Computed values

crystal, symmetry, case, theory, remark, result
Ca4N2ClI, R-3m, +2.4% biaxial strain in the (11-20) plane, SevenNet-l3i5 (machine-learned potential), without LO-TO splitting, top optical phonon 396 cm⁻¹
gallium vanadate, "Cmcm, #63", -, MS-B86bl, -, hole mass (harmonic mean over directions) 1.889 m_e